Simulation summary

Task: estimate the r²SCAN result for Hf4Ru3Co (space group Pmmm, no. 47).
Answer: magnetization M 0.16 μ_B/atom

Q: What does GGA-PBEsol give for ZnV2O4 (space group I41/amd) (at 6 GPa)?
A: The magnetization M is 0.00 μ_B/atom.